Simulation summary

LuHfNbO6 (space group Cc) by hybrid DFT (HSE06) → average volume per atom 12.1 Å³ per atom
Mn3FeB4 (space group Pm) by DFT (PBE) → formation energy per atom -0.47 eV/atom
K2Ni3Se4 (space group Fddd) by hybrid DFT (HSE06) → calculated minimum vertical gap between the valence and conduction bands 1.85 eV
Si4BiAs5 (space group P-3m1) by r²SCAN+rVV10 → average volume per atom 24.3 Å³ per atom
MgH(BH4) (space group I212121) by DFT (r2SCAN) → electronic contribution to the dielectric constant from r2SCAN 2.37
LiRhSiO4 (space group Imma) by DFT (r2SCAN) → density 4.96 g/cm3, decomposition energy ΔEd (compound minus competing phases) 38 meV/atom, cohesive energy 5.40 eV/atom
LiTaOCl4 (space group C2/m) by r²SCAN+rVV10 → density 3.96 g/cm3, decomposition energy ΔEd (compound minus competing phases) 27 meV/atom, cohesive energy 4.65 eV/atom
La3Pd3SnP2 (space group P63/mmc) by DFT (r2SCAN) → average volume per atom 22.9 Å³ per atom
Sr2SiSe4 (space group P21/m) by DFT (PBE) → calculated energy band gap 2.14 eV
LiMnAs (space group P42/mmc) by DFT (r2SCAN) → net spin moment 0.00 μB per atom
KMn4BiAs2 (space group P4mm), transition: Néel by r²SCAN linear response → Weiss constant θ from linear-response Jij -2228 K
Ta3SiB5 (space group Cmcm) by DFT (PBE) → average volume per atom 10.1 Å³ per atom